Computed values

niobium phosphide (I4$_{1}$md), self-supporting film (orientation (100), thickness 0.67 nm), slab of 4 atomic layers, ordered F adlayer (2.6 atoms/nm²) on the top surface by RPBE on rescaled r2SCAN geometries (remark: not checked against measurements) -> [E(slab + n F) − E(slab) − (n/2) E(F$_{2}$)]/n without ZPE -4.61 eV
osmium (P6$_{3}$/mmc), self-supporting film (orientation (0001), thickness 1.08 nm), slab of 5 atomic layers, ordered F adlayer (7.7 atoms/nm²) on the top surface by RPBE on rescaled r2SCAN geometries (remark: not checked against measurements) -> [E(slab + n F) − E(slab) − (n/2) E(F$_{2}$)]/n without ZPE -2.69 eV